{"compound": "a-HfO2 with 6.7 OH nm⁻²", "system": "recoil ejection of OH from the surface, 8.147 eV center-of-mass recoil of OH along the outward normal, with its O atom 1.41 Å below the highest atom and 2 O-Hf bonds to the substrate, cell area 1.19 nm², T = 0 K, one trajectory", "method": "r²SCAN molecular dynamics", "remark": "a learned potential made the glass", "net potential-energy increase ΔEp after 59.66 fs [eV]": 6.17, "net potential-energy increase ΔEp after 71.66 fs [eV]": 6.14, "net potential-energy increase ΔEp after 83.66 fs [eV]": 6.23}